Simulation summary

Crystal	Symmetry	Case	Theory	Adsorption energy of whole CH4 by a learned potential, which relaxed the structures [eV]
(11-2)-oriented In<sub>3</sub>Rh<sub>7</sub> surface	C2/m	-	PET-MAD	-0.13
(010)-oriented NiLa<sub>2</sub>N surface	Cmcm	-	PET-MAD	-0.36
Co18Au20Ge3	P-3	(0001) surface	PET-MAD	-0.12